Simulation summary

| Crystal | System | Theory | Remark | Result |
|---|---|---|---|---|
| amorphous SiO$_{2}$ film surface with an areal OH density of 4.1/nm² | reaction Ru(C6H6)(chd) → Ru(C6H6)* + chd (Ru(C6H6)(chd) = (benzene)(1,3-cyclohexadiene)ruthenium) at a full inhibitor layer of bis(dimethylamino)dimethylsilane (bound by SiMe2(NMe2)2 + H* → SiC4H12N* + C2H7N; 2.1 per nm²), surface cell area 1.45 nm² | ωB97M-V//r2SCAN+rVV10 | not checked against measurements; from a constrained structure, not a true saddle; includes a rearrangement of the surface; one patch of a glass that a learned potential made; the constraint may raise the top; the products lie above the transition state; the slab has a lower form | transition-state energy relative to the separated reactants 2.61 eV; ΔE$_{TS}$, inhibited minus uninhibited surface, each at its best site 1.87 eV |
| bare TiN(100) | reaction RuCp2 → C10H9Ru* + H* (by C-H scission, on the surface's metal atoms; RuCp2 = bis(cyclopentadienyl)ruthenium) at a full inhibitor layer of pyridine (bound by pyridine → C5H4N* + ½ H2; 4.5 per nm²), 1.78 nm² cell | r2SCAN+rVV10 | not checked against measurements; from a constrained structure, not a true saddle; other bonds change too | transition-state energy relative to the separated reactants 4.13 eV; activation barrier from the adsorbed state 4.76 eV; ΔE$_{TS}$, inhibited minus uninhibited surface, each at its best site 3.39 eV |
| Ru (0001), bare | reaction Hf(NMe2)4 → Hf(NMe2)3* + NMe2* (Hf(NMe2)4 = tetrakis(dimethylamido)hafnium) at a full inhibitor layer of ethanol (bound by EtOH → C2H5O* + ½ H2; 5.7 per nm²), surface cell area 1.57 nm² | rev-vdW-DF2//r2SCAN+rVV10 | not checked against measurements; from a constrained structure, not a true saddle; the inhibitors move aside, over an unknown barrier | transition-state energy relative to the separated reactants 2.40 eV; activation barrier from the adsorbed state 2.95 eV; ΔE$_{TS}$, inhibited minus uninhibited surface, each at its best site 4.96 eV |
| amorphous HfO$_{2}$ film surface with an areal OH density of 6.7/nm² | reaction O-[C4H12NSi]* + Hf(MeCp)2Me(OMe) → O-Hf(MeCp)2(OMe)* + [C4H12NSi]Me (Hf(MeCp)2Me(OMe) = methoxo(methyl)bis(methylcyclopentadienyl)hafnium) at a full inhibitor layer of bis(dimethylamino)dimethylsilane (bound by SiMe2(NMe2)2 + H* → SiC4H12N* + C2H7N; 1.7 per nm²), surface cell area 1.19 nm² | ωB97M-V//r2SCAN+rVV10 | not checked against measurements; from a constrained structure, not a true saddle; one patch of a glass that a learned potential made; other bonds change too | transition-state energy relative to the separated reactants 3.17 eV; activation barrier from the adsorbed state 4.02 eV |
| bare W(110) | reaction H2 → H* + H*, 1.13 nm² cell | rev-vdW-DF2//r2SCAN+rVV10 | r2SCAN+rVV10 missed its lab check on barriers | transition-state energy relative to the separated reactants -0.38 eV |
| Cu (111), bare | reaction Hf(NMe2)4 → Hf(NMe2)3* + NMe2* (Hf(NMe2)4 = tetrakis(dimethylamido)hafnium) at a full inhibitor layer of (dimethylamino)dimethyl(octyl)silane (bound by SiMe2(nOct)(NMe2) → SiC12H28N* + ½ H2; 1.3 per nm²), surface cell area 1.48 nm² | optB88-vdW//r2SCAN+rVV10 | not checked against measurements; an unconfirmed saddle; the inhibitors move aside, over an unknown barrier | transition-state energy relative to the separated reactants 0.39 eV; activation barrier from the adsorbed state 1.39 eV |
| amorphous Si3N4 with 4.3 NH2 and 4.3 NH per nm² | reaction N-H* + SiPh(OMe)3 → N-SiPh(OMe)2* + MeOH (SiPh(OMe)3 = trimethoxy(phenyl)silane), 1.16 nm² cell | ωB97M-V//r2SCAN+rVV10 | r2SCAN+rVV10 missed its lab check on barriers; its edge-sharing tetrahedra may be unusually reactive; one patch of a glass that a learned potential made; the slab has a lower form | transition-state energy relative to the separated reactants 0.36 eV |
| vitreous As$_{2}$Se$_{3}$ | reaction As-As + H2O → As-OH + H-As of one molecule with one As-As bond, lowest located in a site search for this bond type | r2SCAN on r2SCAN+rVV10 geometries | barely checked against measurements; a learned potential made the glass; probably about 0.2 eV too low, to judge by coupled cluster on molecules; a higher saddle may lie on the way | barrier height ΔE‡ relative to the infinitely separated molecule and glass 1.08 eV |
| Mo (110), bare | reaction [S]* + MoO2Cl2 → Cl* + [S]MoO2Cl* at a full inhibitor layer of hexanethiol (bound by HexSH → C6H13* + S* + ½ H2; 2.6 per nm²), surface cell area 1.54 nm² | rev-vdW-DF2//r2SCAN+rVV10 | not checked against measurements; from a constrained structure, not a true saddle | transition-state energy relative to the separated reactants -1.74 eV; activation barrier from the adsorbed state 0.39 eV |
| amorphous Al$_{2}$O$_{3}$ film surface with an areal OH density of 7.2/nm² | reaction [C4H10O3P]* + Ru(tmm)(CO)3 → [C4H10O3P]Ru(tmm)(CO)2* + CO (Ru(tmm)(CO)3 = tricarbonyl(trimethylenemethane)ruthenium) at a full inhibitor layer of butylphosphonic acid (bound by BuPO3H2 + OH* → PC4H10O3* + H2O; 5.4 per nm²), less one molecule per cell,, surface cell area 1.11 nm² | ωB97M-V//r2SCAN+rVV10 | not checked against measurements; one patch of a glass that a learned potential made; the reference layer relaxed to a lower form; the slab has a lower form | transition-state energy relative to the separated reactants 0.90 eV; activation barrier from the adsorbed state 1.56 eV; reaction energy to the adsorbed products, relative to the separated reactants 0.59 eV; ΔE$_{rxn}$ (separated reactants → separated products) 0.86 eV |
| B- and P-doped silica glass with B:P:Si = 3:2:14 (simulated as Si$_{28}$B$_{6}$P$_{4}$O$_{75}$) | reaction Si-O + H2O → Si-OH + H-O of one molecule with one Si-O bond, lowest located in a site search for this bond type | r2SCAN on r2SCAN+rVV10 geometries | barely checked against measurements; the glass is a bond-switching model; probably about 0.2 eV too low, to judge by coupled cluster on molecules; the molecule may have easier ways to react | barrier height ΔE‡ relative to the infinitely separated molecule and glass 0.52 eV |
| (2×1)-reconstructed Si(100) carrying one I on every dimer atom | etch step (*Si)2(*SiI)SiI + I(g) → (*Si)2SiI2 + *SiI• (I• breaking the Si-Si dimer bond), 1.18 nm² supercell | r2SCAN+rVV10 | this method missed its lab check on barriers; a higher saddle may lie on the way; includes the strain of a crowded layer; semilocal DFT tends to lower or remove radicals' barriers; the saddle may be that of another motion; without the halogen atom's spin-orbit coupling | transition-state energy relative to the separated reactants 1.07 eV |
| P-doped silica glass (PSG, atomic P/Si = 1/8, Si$_{32}$P$_{4}$O$_{74}$ supercell) | reaction P=O + HF → P(F)-OH of one molecule with one P=O bond, arithmetic mean across 3 typical bonds | r2SCAN on r2SCAN+rVV10 geometries | barely checked against measurements; the glass is a bond-switching model; probably about 0.2 eV too low, to judge by coupled cluster on molecules | barrier height ΔE‡ relative to the infinitely separated molecule and glass 0.66 eV; E$_{a}$ (from the molecule's lowest state next to the bond) 1.24 eV |
| glassy SiO_x at x = 1.5 (Si$_{44}$O$_{66}$ structural model) | reaction Si-Si + NH3 → Si-NH2 + H-Si of one molecule with one Si-Si bond, for cleavage of one 2.42 Å bond chosen for its low TS energy, with attack on Si bound to 2 O and 2 Si, the leaving-group Si joined to 2 O and 2 Si at 102°, 111° and 117° to the cleaved bond | rev-vdW-DF2 on r2SCAN+rVV10 geometries | barely checked against measurements; the glass is a bond-switching model; probably about 0.2 eV too low, to judge by coupled cluster on molecules | barrier height ΔE‡ relative to the infinitely separated molecule and glass 0.92 eV; E$_{a}$ (from the molecule's lowest state next to the bond) 1.12 eV |